{"formula": "orthorhombic Li6Sr3Nb2O11", "sg": "Pmma, #51", "case": "for T = 300 K", "xc": "DFT (r2SCAN)", "lattice contribution to the thermal conductivity parallel to a [W m⁻¹ K⁻¹]": 2.5, "lattice contribution to the b-axis thermal conductivity [W m⁻¹ K⁻¹]": 2.4, "κ_L,c [W m⁻¹ K⁻¹]": 2.1}
{"formula": "Mg3WN3", "sg": "Cmcm", "xc": "DFT (r2SCAN)", "d_NN(W–N) [Å]": 1.95, "d_NN(Mg–N) [Å]": 2.11}
{"formula": "cubic TiRhBi", "sg": "F-43m, #216", "case": "free holes", "xc": "r2SCAN + spin-orbit coupling", "remark": "The undoped crystal's own electrons and holes change the coefficient by 10 μV/K or more up to 10¹⁹ per cm³ at 900 K, and the second set's often at heavier doping and lower temperature too. Those values hang on the gap, and on giving electrons and holes the same relaxation time", "thermopower at 300 K for a doping level of 1e+18 cm⁻³ [μV K⁻¹]": 581, "thermopower at 300 K for a doping level of 1e+19 cm⁻³ [μV K⁻¹]": 384, "thermopower at 300 K for a doping level of 1e+20 cm⁻³ [μV K⁻¹]": 198, "thermopower at 300 K for a doping level of 1e+21 cm⁻³ [μV K⁻¹]": 70}
{"formula": "tetragonal Sc2WO6", "sg": "P4_2/mnm, #136", "case": "for T = 300 K", "xc": "DFT (r2SCAN)", "lattice thermal conductivity [W m⁻¹ K⁻¹]": 10, "κ_lat without phonon-isotope scattering [W m⁻¹ K⁻¹]": 10, "lattice thermal conductivity at a grain size of 100 nm [W m⁻¹ K⁻¹]": 6.4, "thermal diffusivity of the lattice [mm²/s]": 3.8, "volumetric heat capacity at constant volume [MJ/(m³ K)]": 2.65, "specific-heat-weighted anharmonic phonon linewidth in percent of frequency": 2.3}
{"formula": "monoclinic Ag(NH3)Br", "sg": "P2_1/m, #11", "xc": "r2SCAN and r2SCAN+rVV10", "high-frequency dielectric constant": 3.60, "ionic dielectric constant": 2.99, "optical refractive index": 1.90, "birefringence magnitude": 0.073, "reflectance R (hν < E_g)": 0.096, "electronic polarizability [Å³ per formula unit]": 8.88}
{"formula": "tetragonal InSb4F13", "sg": "I-4, #82", "xc": "hybrid DFT (HSE06)", "high-frequency dielectric constant": 2.77, "optical refractive index": 1.66, "birefringence magnitude": 0.029, "reflectance R (hν < E_g)": 0.062, "electronic polarizability [Å³ per formula unit]": 26.4}
{"formula": "trigonal Li2CeN2", "sg": "P-3m1, #164", "case": "free holes", "xc": "r2SCAN + spin-orbit coupling", "remark": "The undoped crystal's own electrons and holes change the coefficient by 10 μV/K or more up to 10¹⁸ per cm³ at 900 K, and the second set's often at heavier doping and lower temperature too. Those values hang on the gap, and on giving electrons and holes the same relaxation time. r2SCAN usually makes a gap too narrow. HSE06 gives these bands a gap of 2.68 eV", "thermopower at 300 K for a doping level of 1e+18 cm⁻³ [μV K⁻¹]": 560, "thermopower at 300 K for a doping level of 1e+19 cm⁻³ [μV K⁻¹]": 363, "thermopower at 300 K for a doping level of 1e+20 cm⁻³ [μV K⁻¹]": 179, "thermopower at 300 K for a doping level of 1e+21 cm⁻³ [μV K⁻¹]": 82}
{"formula": "orthorhombic In5S5Br", "sg": "Pmn2_1, #31", "case": "free holes", "xc": "r2SCAN + spin-orbit coupling", "thermopower at 600 K for a doping level of 1e+18 cm⁻³ [μV K⁻¹]": 589, "thermopower at 600 K for a doping level of 1e+19 cm⁻³ [μV K⁻¹]": 391, "thermopower at 600 K for a doping level of 1e+20 cm⁻³ [μV K⁻¹]": 198, "thermopower at 600 K for a doping level of 1e+21 cm⁻³ [μV K⁻¹]": 39}
{"formula": "monoclinic SrLaMnTaO6", "sg": "Pc, #7", "case": "for T = 300 K", "xc": "r2SCAN+U", "median mean free path of heat carriers [nm]": 39, "median group velocity of heat-carrying phonons [km s⁻¹]": 2.8, "median relaxation time of heat-carrying phonons [ps]": 11}
{"formula": "orthorhombic Tb2SnS5", "sg": "Pbam, #55", "xc": "DFT (r2SCAN)", "maximum phonon wavenumber [cm^-1]": 349, "highest Γ-point LO phonon wavenumber [cm^-1]": 349, "DOS-weighted average phonon frequency ω_av [cm^-1]": 194, "Debye temperature from the mean phonon frequency [K]": 373, "max. phononic bandgap width [cm^-1]": 0, "E_ZPE [meV per atom]": 36.1}
{"formula": "orthorhombic InAlN2", "sg": "Pmc2_1, #26", "xc": "DFT (r2SCAN)", "vibrational Helmholtz free energy at 50 K [meV per atom]": 79, "vibrational Helmholtz free energy at 100 K [meV per atom]": 78, "vibrational Helmholtz free energy at 200 K [meV per atom]": 71, "vibrational Helmholtz free energy at 298 K [meV per atom]": 58, "vibrational Helmholtz free energy at 600 K [meV per atom]": -16, "vibrational Helmholtz free energy at 1000 K [meV per atom]": -167}
{"formula": "AgBi2SbS6", "sg": "R3", "xc": "hybrid DFT (HSE06)", "high-frequency dielectric constant": 9.88, "optical refractive index": 3.14, "birefringence magnitude": 0.170, "reflectance R (hν < E_g)": 0.268, "electronic polarizability [Å³ per formula unit]": 43.1}
{"formula": "WC-type VN", "xc": "DFT (r2SCAN)", "resistivity temperature coefficient α at 300 K [% per K]": 0.58, "electrical resistivity at 77 K [μΩ cm]": 0.62, "8 nm wire resistivity at 300 K along the best of three axes [μΩ cm]": 86, "current-weighted carrier mean free path ℓ (300 K) [nm]": 38, "Drude relaxation time at 300 K [fs]": 96, "electronic thermal conductivity κ_e at 300 K estimated using the Wiedemann-Franz law [W m⁻¹ K⁻¹]": 37}
{"formula": "monoclinic RuO(SO4)", "sg": "C2/c, #15", "xc": "DFT (r2SCAN)", "volume [Å3/atom]": 11.5}
{"formula": "monoclinic Bi2In4S9", "sg": "P2_1/m, #11", "case": "inner-shell 3d5/2 electrons of In atoms", "xc": "hybrid DFT (HSE06)", "E_B measured from E_VBM [eV]": 440.76}
{"formula": "NiAs-type MnSb", "sg": "P6_3/mmc, #194", "xc": "DFT (r2SCAN)", "per-axis rms displacement of Mn atoms from equilibrium at 0 K [Å]": 0.047, "per-axis rms displacement of Sb atoms from equilibrium at 0 K [Å]": 0.039}
{"formula": "monoclinic CuC4N2H4Cl2", "sg": "C2/m, #12", "xc": "r2SCAN+rVV10 and HSE06", "highest polar longitudinal optical phonon frequency [cm^-1]": 3226}
{"formula": "cubic Nd4MgIr", "sg": "F-43m, #216", "xc": "DFT (r2SCAN)", "superconducting transition temperature for μ* = 0.10 without 4f moments [K]": 1.3, "superconducting transition temperature for μ* = 0.16 without 4f moments [K]": 0.43}
{"formula": "orthorhombic CaY2O4", "sg": "Cmcm, #63", "case": "for T = 300 K", "xc": "DFT (r2SCAN)", "percentage ratio of third-order to harmonic forces under classical thermal sampling": 15, "four-phonon percentage of the total scattering rate of heat-carrying phonons": 15, "tunnelling contribution as a percentage of thermal conductivity": 10}
{"formula": "BaMg3TiN4", "sg": "Cm", "case": "at 600 K", "xc": "DFT (r2SCAN)", "50% thermal conductivity accumulation frequency at 100 nm grain size [cm^-1]": 136, "90% thermal conductivity accumulation frequency at 100 nm grain size [cm^-1]": 359}
{"formula": "hexagonal ScHfB4", "sg": "P6/mmm, #191", "xc": "DFT (r2SCAN)", "phonon energy at 50% accumulation of the 77 K electrical resistivity [meV]": 21}
{"formula": "orthorhombic SrCa2WN4", "sg": "Pbca, #61", "xc": "DFT (r2SCAN)", "calculated E_g [eV]": 3.03}
{"formula": "YNi3AuB", "sg": "P6/mmm", "xc": "DFT (r2SCAN)", "average self-force constant of Y [N/m]": 107, "average self-force constant of Ni [N/m]": 155, "average self-force constant of Au [N/m]": 149, "average self-force constant of B [N/m]": 192}
{"formula": "tetragonal Ba2TaO4", "sg": "I4/mmm, #139", "xc": "DFT (r2SCAN)", "resistivity temperature coefficient α at 300 K [% per K]": 0.43, "electrical resistivity at 77 K [μΩ cm]": 3.7, "8 nm wire resistivity at 300 K along the best of three axes [μΩ cm]": 43, "current-weighted carrier mean free path ℓ (300 K) [nm]": 7.1, "Drude relaxation time at 300 K [fs]": 12, "electronic thermal conductivity κ_e at 300 K estimated using the Wiedemann-Franz law [W m⁻¹ K⁻¹]": 21}